Simulation summary

Formula  Space group  Case  Method  Remark  Result  observed
ordered Si0.5Ge0.5  R-3m, No. 166  (11-20)-oriented surface, 3.9 Å thick hydrogen-passivated film  DFT-PBEsol  -  ionization energy 4.97 eV  -
YGaIn4N6  P-3m1, No. 164  -  DFT (LDA)  doubtful  mean electron effective mass 0.11 m_e  -
Mn2Fe5Co  C2/m, No. 12  -  DFT-PBEsol  -  formation energy 0.06 eV/atom  -
WMo  P21/m  (001) surface, 5.2 Å film  DFT-PBE  -  surface energy 2.96 J/m2  -
Ti3CN2  C2/m, No. 12  -  DFT-PBEsol  without LO-TO splitting  highest zone-center phonon frequency 663 cm-1  -
VW2NbO8  Pmmm, No. 47  -  DFT-PBE  doubtful  density of states within about 0.4 eV of the Fermi level 0.532 states/eV per atom  -
Ga3AsN2  Cmc21, No. 36  neutral Ga vacancy defect (Vac_Ga) (3-fold site), 36 atoms per supercell  DFT-PBEsol  -  net spin moment of the cell 1 μB; largest spin moment on one atom 0.256 μB  -
CsCd4P3  R-3m, No. 166  (11-20)-oriented surface, 4.3 Å slab  DFT-r2SCAN  -  surface energy 0.39 J/m2  -
HfAl2Ru3  P-3m1, No. 164  -  DFT-PBEsol  -  density of states within about 0.4 eV of the Fermi level 0.590 states/eV per atom; shear modulus (Hill average) 102.3 GPa; Young's modulus (Hill average) 265.2 GPa; highest zone-centre vibration of the computed cell 322.4 cm⁻¹; Drude plasma energy (mean over directions) 4.473 eV; Drude plasma energy (in the basal plane) 4.591 eV  -
MnCoGa2  I4/mmm  -  DFT-PBEsol  -  lattice constant a 3.875 Å; lattice constant c 6.606 Å  -
YScInN3  I4mm  -  SevenNet-0 (machine-learned potential)  -  volume 13.2 Å³/atom  -
Ge7Si5  R3, No. 146  Si-site P (P_Si) (site 1 of 5), substituted fraction x = 1/10  DFT-PBEsol  -  substitution energy 0.29 eV  -
monoclinic NbTe2  C2/m, No. 12  Nb-site Ta (Ta_Nb) (site 1 of 2), substituted fraction x = 1/9  r2SCAN+D3(BJ)  -  density of states within about 0.4 eV of the Fermi level 0.394 states/eV per atom  -
zinc blende AlN  -  (110)-oriented surface, 7.7 Å slab  DFT-PBEsol  -  surface energy 2.43 J/m2  -
Nb2Se3  P21/m  (010) surface, 5.2 Å film  PET-OMAD-S (machine-learned potential)  -  surface energy 0.92 J/m2  -
TaMoTeSe3  -  isolated sheet  DFT-PBEsol  doubtful  work function 5.44 eV  -
GaN  -  (10-10)-oriented surface, 11.0 Å slab  DFT-r2SCAN  -  ionization energy 5.95 eV  GaN (P63mc): ionisation energy 7.5 eV (p-type; sum of electron affinity and band gap)
Ba4Ge2Se4TeS3  Pm  -  DFT-r2SCAN  -  formation energy -1.59 eV/atom  -
ordered Mg0.5Zn0.5Se  P63mc, No. 186  -  DFT-PBE  -  lowest optical phonon at the zone centre (negative if imaginary) 32.22 cm⁻¹; mean electronic relative permittivity 5.906  -
ordered NbW0.5Mo1.5  Cmm2, No. 35  (010)-oriented surface, 6.8 Å slab  PET-OMat-S (machine-learned potential)  -  surface energy 2.66 J/m2  -
Cd3ZnS2Se2  R3m, No. 160  (11-20)-oriented surface, 4.1 Å slab  DFT-PBEsol  -  ionization energy 5.91 eV  -
Cu3BrI2  Imm2, No. 44  -  DFT-PBE  doubtful  mean electronic relative permittivity 6.269; long-wavelength refractive index (mean over directions) 2.504  -
Cd3CoS4  Amm2, No. 38  -  optB88-vdW  -  net magnetic moment 0.38 μB/atom  -
B1 RbBr  -  Br-site S (S_Br), 25% S doping  HSE06+D3(BJ)  -  net spin moment of the cell 1 μB  -